Task: estimate the rVV10 result for RbAlO2 (rubidium aluminate) (space group I-42d).
Answer: CBM effective mass 0.37 mₑ

Task: estimate the DFT (PBEsol) result for Sr2Se3 (space group I4_1md) (remark: doubtful: the gap is so narrow that the bands may be inverted).
Answer: CBM effective mass 0.31 mₑ

Task: estimate the mTASK result for Y3CuN2S2 (space group P-4m2).
Answer: CBM effective mass 1.95 mₑ

Q: What does r2SCAN meta-GGA give for Pb2BaO3 (space group Imma) (remark: doubtful)?
A: The CBM effective mass is 0.98 mₑ.

Task: estimate the MN12-L result for PdCsO6Br (space group P312).
Answer: CBM effective mass 1.72 mₑ

Task: estimate the r2SCAN+rVV10 result for ZnScRbBr3Cl3 (space group P1) (remark: doubtful).
Answer: CBM effective mass 1.73 mₑ

Task: estimate the r2SCAN meta-GGA result for Y2Se3 (space group C2/c) (remark: doubtful).
Answer: CBM effective mass 0.40 mₑ

Task: estimate the GLLB-SC result for Sn2CdBeP4 (space group I-4) (remark: doubtful).
Answer: CBM effective mass 0.15 mₑ

Q: What does HSE06 hybrid DFT give for YBaSe2F (space group P4/mmm)?
A: The CBM effective mass is 0.34 mₑ.

Q: What does r2SCAN meta-GGA give for BaSeBr (space group Immm)?
A: The CBM effective mass is 0.55 mₑ.

Task: estimate the r2SCAN meta-GGA result for LiYO2 (space group P6_3/mmc).
Answer: CBM effective mass 0.53 mₑ

Q: What does HSE06 hybrid DFT give for Al5P2AsSb2 (space group I-4m2)?
A: The CBM effective mass is 0.33 mₑ.

Task: estimate the LAK result for filled beta-cristobalite-type TaCsN2 (space group Fd-3m).
Answer: CBM effective mass 0.42 mₑ

Task: estimate the WC result for AgNaTe (space group P6_3/mmc) (remark: doubtful: the gap is so narrow that the bands may be inverted).
Answer: CBM effective mass 0.03 mₑ

Q: What does rVV10 give for Sr4Te2BrCl3 (space group Cm) (remark: doubtful)?
A: The CBM effective mass is 0.52 mₑ.

Q: What does TASK give for InScN2 (space group Pmm2)?
A: The CBM effective mass is 0.40 mₑ.